First-principles data

With GGA-PBEsol, we obtain for monoclinic ordered Sn0.5Ge2Si0.5N4 in Pm, #6 (uniaxial [100] strain of -2.4%, laterally clamped) a mean distance to the closest neighbouring atom of 1.814 Å, a shortest Ge–X distance (X in the first shell) of 1.800 Å and a maximum first-shell bond length around germanium of 1.887 Å.
With GGA-PBEsol, we obtain for V4Co4N in Imm2 (-2% uniaxial strain along [010]) a total magnetic moment per atom of 0.14 Bohr magnetons per atom.
With GGA-PBE, we obtain for rhombohedral In2NP in R3m, #160 (cell parameters taken from In2NAs) a mean distance to the closest neighbouring atom of 2.338 Å and a mean bond length between the P site and its 4 nearest neighbours of 2.563 Å.
Calculations on hexagonal NbMo2CN2 in P-6m2, #187 with PET-OMat-S (machine-learned potential) (remark: without LO-TO splitting) yield an ω_max(Γ) of 605 1/cm.
Calculations on tetragonal Sr2ZrSnO6 in I4/m, #87 (-1.6% (100) biaxial strain) with MACE-MPA-0 (machine-learned potential) yield an atomic volume of 13.8 Å³/atom.
Calculations on dyscrasite (Ag3Sb) in Pmm2, #25 (+2% uniaxial strain parallel to [001]) with optB88-vdW yield an average DOS within approximately ±0.2 eV of the Fermi level of 0.318 states/eV per atom, a Fermi-surface average of vF of 8.710 10⁵ m/s and a tension-positive uniaxial stress of 0.610 GPa.
Calculations on hexagonal lithium peroxide (-1.5% (0001) biaxial strain) with GGA-PBEsol (remark: doubtful) yield a hole conductivity effective mass (directional harmonic mean) of 2.971 m_0.
With GGA-PBEsol, we obtain for monoclinic Mo3CrN4 in C2/m, #12 an atomic volume of 9.4 Å³/atom.
With r²SCAN, we obtain for a freestanding sheet of ZrSeTe an in-plane ⟨Y2D⟩ of 55.39 N/m.
Calculations on tetragonal TaZrN2 in P4/mmm, #123 with GGA-PBEsol yield a calculated energy gap of 0.00 eV.
Calculations on monoclinic ordered W0.25Mo0.75Se0.5Te1.5 in Cm, #8 with rev-vdW-DF2 yield a length of lattice vector a of 28.41 Å, a b lattice parameter of 3.477 Å, a lattice parameter c of 6.015 Å, a volumetric mass density of 7.954 g/cm³, a mean distance to the closest neighbouring atom of 2.639 Å and an angle between the a and c axes of the conventional cell of 101.4 °.
Calculations on orthorhombic Cd2ZnTe3 in Imm2, #44 (+0.75% uniaxial strain parallel to [001]) with r²SCAN yield an atomic volume of 32.9 Å³/atom.